Calculated properties

Task: estimate the SevenNet-l3i5 (machine-learned potential) result for the (11-20) surface of NbPtGe (P-6m2) (6.5 Å film).
Answer: specific surface energy 1.07 J m⁻²

Task: estimate the HSEsol result for the Ru2Rh3Pt4(100) surface (C2/m) (film thickness 21.8 Å).
Answer: density of states within about 0.2 eV of the Fermi energy 0.937 states/eV per atom

Q: What does DFT (r2SCAN) give for VIr3 (P63/mmc)?
A: The density of states within about 0.4 eV of the Fermi energy is 0.451 states/eV per atom, the Voigt–Reuss–Hill shear modulus is 204.3 GPa, the isotropic Young's modulus in the Voigt–Reuss–Hill (VRH) scheme is 513.0 GPa, the single-crystal elastic constant C11 is 650.7 GPa, the single-crystal elastic constant C12 is 199.5 GPa and the single-crystal elastic constant C13 is 187.9 GPa.

Task: estimate the r2SCAN+SOC result for RbAgHgTe2 (C2/m) (remark: doubtful: it includes the strain energy of another functional's geometry).
Answer: formation energy from the elements -0.54 eV per atom

Task: estimate the MEAM (force field) result for Mn5Co (Cmmm) (remark: without LO-TO splitting).
Answer: top zone-centre optical mode 212 cm-1

Task: estimate the DFT (LDA) result for Hg3Zn5S8 (Pm).
Answer: calculated largest energy gap near the Fermi level 0.568 eV and calculated energy of the lowest unoccupied state relative to the highest occupied state 0.568 eV

Task: estimate the HSE12 result for Ag2HgGeO2Te2 (C2).
Answer: calculated band gap 0.83 eV

Q: What does hybrid DFT (HSE06) give for a neutral indium monovacancy (site 1 of 4) in In4Al3Sb7 (Cm) (cell size N_atoms = 42)?
A: The calculated energy of the lowest unoccupied state relative to the highest occupied state is 0.000 eV and the largest local magnetic moment (spin contribution) is 0.089 Bohr magnetons.

Task: estimate the evGW0@r2SCAN result for SrAg6F8 (R-3).
Answer: calculated largest energy gap near the Fermi level 2.969 eV and calculated energy of the lowest unoccupied state relative to the highest occupied state 2.969 eV

Task: estimate the DFT (r2SCAN) result for InGa4P3NSb (Cm).
Answer: formation energy referenced to the Cm phases of InGa4P4Sb and InGa4N4Sb 25.19 meV atom⁻¹

Task: estimate the vdW-DF3-opt1 result for the BaCoSi2(100) surface (Pmmn) (film thickness 7.7 Å).
Answer: density of states within about 0.2 eV of the Fermi energy 0.879 states/eV per atom

Q: What does DFT (r2SCAN) give for an indium-on-hafnium substitution in cubic FeHfF6 (1 out of 4)?
A: The a is 8.054 angstrom, the ⟨d⟩ from the doped site to its 6 NNs is 2.085 angstrom and the relative change in mean atomic volume is -0.497 %.

Task: estimate the PET-OMat-S (machine-learned potential) result for a zirconium-on-niobium substitution (next to 4 Nb and 8 Pt) in Nb4RhPt3 (P4/mmm) (1 out of 16).
Answer: ΔE_sub -0.40 eV

Q: What does HISS give for the BaZn2InSn(100) surface (P4/nmm) (film thickness 7.0 Å)?
A: The calculated band gap is 0.00 eV.

Task: estimate the DFT (PBEsol) result for Nb3Cu2 (I4/mmm).
Answer: density of states within about 0.4 eV of the Fermi energy 0.619 states/eV per atom

Q: What does DFT (LDA) give for a 2D form of ZrSnS4 (P21/m) (1-layer)?
A: The cleavage energy is 0.25 J m⁻².